crystal  space group  case  functional  formation energy [eV per atom]
Ti3SnO8  Immm  -  r2SCAN+U  -2.94
GaNi3Ta2  P63/mmc, no. 194  -  r2SCAN+rVV10  -0.34
N35Nb36S  P-3m1, no. 164  non-spin-polarized  r²SCAN  -1.26
ScWOs  Cmcm  -  r2SCAN+rVV10  -0.26